Calculations on RuMgO₄ (space group P2/c, monoclinic) with optB86b-vdW (remark: doubtful: it includes the strain energy of another functional's geometry) yield a ΔEf of -1.66 eV/atom.

With DFT-LDA, we obtain for ordered La₃In₀.₇₅Al₀.₂₅ (space group P4/mmm, tetragonal) a mean density of states in a window of roughly ±0.4 eV centred on EF of 1.178 states/eV per atom.

Calculations on the (110) Ni₈Ir₂Fe surface (space group C2/m, monoclinic) (6.8 Å film) with vdW-DF yield a calculated E_gap of 0.00 eV.

Calculations on the (101̄1) facet of Sr₃Bi₂ (tristrontium dibismuthide) (space group R3̄c, rhombohedral) (10.4 Å film) with HSE yield a calculated E_gap of 0.96 eV.

Calculations on CuNiSc (space group Cmcm, orthorhombic) with GGA-PBEsol yield a lowest optical phonon frequency at Γ (imaginary shown as negative) of 111.3 cm^-1.

With GGA-PBEsol, we obtain for V_{O}⁰ (site 2 of 6) in AgCa₂TeO₆ (space group P1, triclinic) (30-atom cell, from the pure elements) a defect formation enthalpy ΔHf of 0.52 eV.

Calculations on the (110) surface of ZnCN2 (space group I-42d) (12.4 Å film) with GGA-PBEsol yield a surface formation energy of 0.37 J/m².

Calculations on SnCdCl₆ (space group R3̄, rhombohedral) with optB86b-vdW (remark: doubtful) yield a direction-averaged hole mass mh (harmonic mean) of 2.099 m_0.

With DFT-LDA, we obtain for ordered Mg₀.₅Zn₀.₅SiSbAs (space group C2, monoclinic) a volume of 25.1 A^3/atom.

With r2SCAN+rVV10, we obtain for Au substituting for Ag in Cs2AgNbS4 (space group P-1) (1 in 4) (remark: doubtful: it includes the strain energy of another functional's geometry) a substitution energy of 0.41 eV.

With r²SCAN, we obtain for Cu_{Ag}⁰ in Cu₂AgNi (space group I4/mmm, tetragonal) (32-atom cell) a mean radial shift ⟨Δr⟩ of the defect's first neighbours (negative if inward) of -0.065 Å and a maximum change in position of a host atom of 0.069 Å.

Calculations on the (101) surface of MgTaN2 (space group I41/amd) (11.5 Å film) with HSEsol+SOC yield a work function of 2.94 eV.

Calculations on Ta_{Ti} in SnZnTi₂ (space group I4/mmm, tetragonal) (1 in 18) with r²SCAN yield a substitution energy of 0.67 eV.

Calculations on Cu₃Au₄ (space group I4/mmm, tetragonal) with HSE yield a calculated E_gap of 0.00 eV.

With r²SCAN, we obtain for Pt_{Fe}⁰ (next to 6 Ni, 4 Pd and 2 Pt) in Ni₅Pd₃PtFe₃ (space group Pm, monoclinic) (24-atom cell) a mean radial shift ⟨Δr⟩ of the defect's first neighbours (negative if inward) of 0.041 Å and a maximum change in position of a host atom of 0.079 Å.

Calculations on SrCa2LaIr (space group P4/mmm) with PET-OMat-S (machine-learned potential) yield a ΔEf of -0.30 eV/atom.